Ba₂SrPbPt₂O₆ (Cm) was studied in GGA-PBEsol, where its direction-averaged hole mass m_h (harmonic mean) equals 1.604 m_e, its Hill shear modulus equals 44.97 GPa, its E_VRH equals 118.0 GPa, its highest phonon frequency at q = 0 for the cell used in the calculation equals 607.0 cm⁻¹, its mixing energy relative to BaSrPtO₃ and BaPbPtO₃ in the C2/m structure equals -1.927 meV atom⁻¹ and its Poisson's ratio (Hill) equals 0.311.
HfNiP (P-6m2) was studied in WC, where its ΔH_f equals -1.15 eV per atom.
Within GGA-PBEsol, CaSn₂S₃ (I4/mmm) (remark: without LO-TO splitting) is found to have a highest phonon wavenumber at q = 0 (without LO–TO splitting) of 218 cm⁻¹.
InGaAl2Sb2As2 (Cm) was studied in GGA-PBEsol, where its bulk modulus equals 57 GPa.
RbKNaSb (P6₃mc) was studied in GGA-PBEsol, where its Θ_D (elastic) equals 173.1 K.
Within HSE, Na₂ZnSiSe₄ (I-42m) is found to have a computed minimum vertical band gap of 3.046 eV.
CaAuO₂ (C2/m) (on the lattice of SrAuO2) was studied in LDA, where its computed minimum vertical band gap equals 1.712 eV.
Within PBE0+SOC, ordered Mg₀.₂₅Cd₀.₇₅S₀.₂₅Te₀.₇₅ (P3m1) is found to have a computed minimum vertical band gap of 1.976 eV.
VTiCN (R3m) (at 7.5 GPa) was studied in vdW-DF2 (remark: without LO-TO splitting), where its highest phonon wavenumber at q = 0 (without LO–TO splitting) equals 682 cm⁻¹.
Within SevenNet-0 (machine-learned potential), A15 Nb₃Si (Pm-3n) is found to have a lowest Γ-point phonon frequency excluding acoustic modes (imaginary reported as negative) of 104.1 cm⁻¹.
CaZrTeO6 (P312) was studied in GGA-PBEsol, where its ΔH_f equals -2.37 eV per atom.
RbCl (R3m) was studied in PET-OMAD-S (machine-learned potential), where its bulk modulus equals 16 GPa. Experiment gives RbCl (Fm-3m) a bulk modulus of 15.6 GPa (ultrasonic).
Within GGA-PBEsol, RbCl₃ (R-3m) (on the lattice of KCl3) is found to have a computed minimum vertical band gap of 2.982 eV.
Mg2La2CuAgP4 (Cm) was studied in r²SCAN, where its direction-averaged hole mass m_h (harmonic mean) equals 0.410 m_e, its highest phonon frequency at q = 0 for the cell used in the calculation equals 349.5 cm⁻¹ and its mixing energy relative to MgLaCuP₂ and MgLaAgP₂ in the P3m1 structure equals 0.289 meV atom⁻¹.
BaPd₂Au₄ (I4/mmm) was studied in HSE, where its computed VBM–CBM gap equals 0.00 eV.
MnBeZn₂O₄ (I-42m) was studied in GGA-PBEsol, where its cell volume per atom equals 10.5 A^3/atom.
CsLaS2 (P63/mmc) was studied in HISS, where its computed VBM–CBM gap equals 3.78 eV.
Within r²SCAN, Ca₂AlTaO₆ (R-3) is found to have an ε_s of 34.8. In the lab, Ca(Al0.5Ta0.5)O3 (alloy, perovskite, P21/c) shows a static permittivity of 20 (ceramic, microwave frequency).
Cu₂MgSiSe₂Te₂ (C2) was studied in PET-OMat-S (machine-learned potential), where its bulk modulus equals 53 GPa.
Within PET-MAD-S 1.6 (machine-learned potential), Ti₄ZnInN₂ (P-6m2) (-1% uniaxial strain along [1-100]) is found to have a lowest Γ-point phonon frequency excluding acoustic modes (imaginary reported as negative) of 78.19 cm⁻¹.
Within LDA, CuNiCrS₄ (I222) is found to have a D(E) averaged from about 0.4 eV below to about 0.4 eV above E_F of 0.563 states/eV per atom.
In₂SnSi₃O₁₁ (P1) was studied in rVV10 (remark: without LO-TO splitting), where its highest phonon wavenumber at q = 0 (without LO–TO splitting) equals 1053 cm⁻¹.
Lu₂O₂Te (P-3m1) (-1% biaxial strain in the (10-10) plane) was studied in HSE, where its computed minimum vertical band gap equals 1.163 eV, its E(ε) − E(0) equals 2.463 meV atom⁻¹ and its avg. in-plane stress (+ = tension) equals -2.226 GPa.
SnSi3 (P3m1) (-3% uniaxial strain along [0001], other dimensions held) was studied in MS2, where its E(ε) − E(0) equals 13.06 meV atom⁻¹ and its σ (uniaxial, tension positive) equals -6.076 GPa.